Q: What does DFT (r2SCAN) give for Ru2TiSi (Fm-3m) (at 300 K)?
A: The lattice thermal conductivity is 33 W/(m K), the isotopically pure lattice thermal conductivity is 42 W/(m K), the lattice thermal conductivity in 100 nm grains is 23 W/(m K), the lattice thermal diffusivity is 12 mm²/s, the isochoric heat capacity is 2.77 MJ/(m³ K) and the heat capacity weighted anharmonic linewidth percent of frequency is 0.32.

Q: What does DFT (r2SCAN) give for Sr3BiO3Cl3 (Pnma, no. 62) (at a temperature of 300 K)?
A: The lattice thermal conductivity is 1.1 W/(m K), the isotopically pure lattice thermal conductivity is 1.1 W/(m K), the lattice thermal conductivity in 100 nm grains is 0.90 W/(m K), the lattice thermal diffusivity is 0.64 mm²/s, the isochoric heat capacity is 1.66 MJ/(m³ K) and the heat capacity weighted anharmonic linewidth percent of frequency is 3.4.

Task: estimate the DFT (r2SCAN) result for RhSbO4 (P21/c, no. 14) (at a temperature of 600 K).
Answer: lattice thermal conductivity 9.4 W/(m K), isotopically pure lattice thermal conductivity 9.4 W/(m K), lattice thermal conductivity in 100 nm grains 7.4 W/(m K), lattice thermal diffusivity 2.8 mm²/s, isochoric heat capacity 3.36 MJ/(m³ K) and heat capacity weighted anharmonic linewidth percent of frequency 2.2

Task: estimate the DFT (r2SCAN) result for CaGaO(BO3) (Ccc2) (at 300 K).
Answer: lattice thermal conductivity 3.5 W/(m K), isotopically pure lattice thermal conductivity 3.5 W/(m K), lattice thermal conductivity in 100 nm grains 2.5 W/(m K), lattice thermal diffusivity 1.7 mm²/s, isochoric heat capacity 2.08 MJ/(m³ K) and heat capacity weighted anharmonic linewidth percent of frequency 2.5

Task: estimate the r2SCAN+rVV10 result for GaGeAsS (P3m1, no. 156) (at a temperature of 300 K).
Answer: lattice thermal conductivity 20 W/(m K), isotopically pure lattice thermal conductivity 21 W/(m K), lattice thermal conductivity in 100 nm grains 10 W/(m K), lattice thermal diffusivity 12 mm²/s, isochoric heat capacity 1.64 MJ/(m³ K) and heat capacity weighted anharmonic linewidth percent of frequency 0.58

Task: estimate the r2SCAN+U result for FeAs3O9 (Cc) (at 300 K).
Answer: lattice thermal conductivity (a) 2.5 W/(m K), lattice thermal conductivity (b) 2.3 W/(m K) and lattice thermal conductivity (c) 2.2 W/(m K)

Q: What does DFT (r2SCAN) give for YbAsO4 (I41/amd) (at 300 K)?
A: The lattice thermal conductivity is 9.1 W/(m K), the isotopically pure lattice thermal conductivity is 9.1 W/(m K), the lattice thermal conductivity in 100 nm grains is 5.9 W/(m K), the lattice thermal diffusivity is 3.8 mm²/s, the isochoric heat capacity is 2.42 MJ/(m³ K) and the heat capacity weighted anharmonic linewidth percent of frequency is 1.6.

Q: What does DFT (r2SCAN) give for Pt5Al3 (Pbam, no. 55) (at a temperature of 300 K) (remark: metallic, and in good metals electrons carry most of the heat; the lattice part leaves out scattering by electrons, so may be too high)?
A: The lattice thermal conductivity (a) is 2.1 W/(m K), the lattice thermal conductivity (b) is 1.6 W/(m K) and the lattice thermal conductivity (c) is 2.3 W/(m K).